crystal	space group	case	method	remark	result
tetragonal Mg-Rh-Ni-In compound MgRh<sub>4</sub>NiIn<sub>2</sub>	P4/mmm	v<sub>Ni</sub><sup>0</sup> defect, relative to the pure elements, supercell of 32 atoms	r²SCAN	-	formation enthalpy 1.60 eV
tetragonal Mg₂Ir₅ZnB₂	P4/mbm, No. 127	neutral B monovacancy (VB), 40-atom cell, from the pure elements	r²SCAN	-	formation enthalpy 2.46 eV
orthorhombic Cu<sub>6</sub>AsPS<sub>4</sub>Se<sub>4</sub>	Amm2	-	MACE-MPA-0 (machine-learned potential)	-	volume 19.8 Å³ per atom
LaScGa2	Fm-3m	-	r2SCAN+SOC	doubtful: it includes the strain energy of another functional's geometry	formation energy from the elements -0.59 eV atom⁻¹
keutschite (AgCu<sub>2</sub>AsS<sub>4</sub>)	-	S<sub>As</sub><sup>0</sup> defect, relative to the pure elements, supercell of 40 atoms	LDA	doubtful: it includes the strain energy of another functional's geometry	formation enthalpy 1.53 eV
hexagonal Ti-Pt-Ga compound TiPtGa	P6<sub>3</sub>/mmc	-	TM	doubtful: it includes the strain energy of another functional's geometry	formation energy from the elements -0.85 eV atom⁻¹
SnSi7	P21/m	Al substituting for Sn, 12.5% Al	SOGGA11	-	DOS within ~0.4 eV of E<sub>F</sub> 0.147 states/eV per atom
tetragonal Zr-Au-Ga compound Zr<sub>4</sub>AuGa	P4/mcc	-	r2SCAN+SOC	doubtful: it includes the strain energy of another functional's geometry	formation energy from the elements -0.49 eV atom⁻¹
tetragonal Y-Ni-Al compound YNi<sub>2</sub>Al<sub>2</sub> (100) surface	I4/mmm	6.0-Å-thick slab	HSE06	-	computed energy band gap 0.00 eV
tetragonal Mg-Rh-In compound Mg<sub>12</sub>RhIn<sub>3</sub>	P4/mmm	Ga<sub>In</sub> defect (site 2 of 2), substitution level 1/6	r²SCAN	-	DOS within ~0.4 eV of E<sub>F</sub> 0.406 states/eV per atom
rhombohedral rubidium silver fluoride (RbAgF<sub>2</sub>)	R-3m	(10-10)-oriented surface, 11.8-Å-thick slab	PBEsol	-	electron affinity χ 3.08 eV
2H-SnS2	P-3m1	Ru substituting for Sn, 1 in 9	PBEsol+SOC	-	total magnetization of the cell 1.942 Bohr magnetons; largest local spin magnetic moment μ<sub>spin</sub> 0.975 Bohr magnetons; max. abs. orbital moment on a single atom 0.105 Bohr magnetons
Ta2NbMoSe8	P-6m2	neutral Se vacancy (site 1 of 4), 36-atom cell	r²SCAN	-	DOS within ~0.4 eV of E<sub>F</sub> 0.597 states/eV per atom
Ga2SeS	R3m	-	r2SCAN+D3(BJ)	-	a-axis lattice constant 3.667 Å; lattice parameter c 23.63 Å; mass density 4.534 g/cm^3; average nearest-neighbour interatomic distance 2.392 Å; average spacing between neighboring layers 7.877 Å
monoclinic lanthanum tungsten oxide (La<sub>2</sub>WO<sub>6</sub>)	P2<sub>1</sub>/c	Cl<sub>O</sub> defect (site 2 of 3), doped with 8.33% chlorine	r²SCAN	doubtful: two programs disagree under PBEsol	largest local spin magnetic moment μ<sub>spin</sub> 0.351 Bohr magnetons
trigonal Co-Cu-Sn-Bi compound CoCuSnBi (11-20) surface	P3m1	8.1-Å-thick slab	r2SCAN+rVV10	-	electron work function 4.54 eV
V3FeGaSe8	R3m	-	PBEsol	-	DOS within ~0.4 eV of E<sub>F</sub> 0.474 states/eV per atom; spin polarization ratio near the Fermi energy -16.21 %; largest local spin magnetic moment μ<sub>spin</sub> 1.068 Bohr magnetons
HfNbSnS6	P312	-	PBEsol+DMFT	-	largest long-lived d-shell local moment in the paramagnetic state 0.143 Bohr magnetons; instantaneous d-shell moment (maximum over sites) 1.654 Bohr magnetons; quasiparticle mass enhancement 1/Z 1.090
tetragonal barium copper germanide (BaCuGe<sub>3</sub>)	I4mm	(100)-oriented surface, 4.5-Å-thick slab	r²SCAN	-	electron work function 3.63 eV
hexagonal Mg-Y-Au-Cu compound Mg<sub>3</sub>Y<sub>3</sub>AuCu<sub>2</sub> (10-10) surface	P-62m	6.4-Å-thick slab	HSE12	-	DOS within ~0.2 eV of E<sub>F</sub> 0.685 states/eV per atom
cubic yttrium manganese gallium oxide YMn₃Ga₄O₁₂	Im3̄	-	HSE06	not the ground state	magnetic moment 0.60 μB per atom
Y2PdAg	P4/mmm	(110) surface, 14.9 Å film	PBEsol	-	surface energy γ 1.07 J m-2
hexagonal Ti-Co-Ga compound Ti<sub>2</sub>CoGa<sub>3</sub> (10-10) surface	P6<sub>3</sub>/mmc	8.7-Å-thick slab	LDA	-	magnetic moment 0.07 μB per atom
TiRuFeAl	F-43m	(110) surface, 8.4 Å film	MACE-MPA-0 (machine-learned potential)	-	surface energy γ 2.24 J m-2